First-principles data

At the DFT (LDA) level, a sheet of MoTe2 (two layers, parallel, Te over Te) shows a theoretical direct gap Eg,dir of 1.097 eV.
According to vdW-DF, a free-standing 2D crystal of WSeTe (parallel-stacked bilayer with Te in the hollow position) has a theoretical direct gap Eg,dir of 0.876 eV.
According to PBEsol+D3(BJ), a free-standing 2D crystal of LuLaGeI2 (180°-twisted bilayer, I-on-Lu stacking) (remark: doubtful: the gap is so narrow that the bands may be crossed or inverted) has a theoretical direct gap Eg,dir of 0.282 eV.
According to revPBE+D3(BJ), a free-standing 2D crystal of BiSbSe2Te (two monolayers stacked with a 180° twist, selenium above selenium) has a theoretical direct gap Eg,dir of 0.976 eV.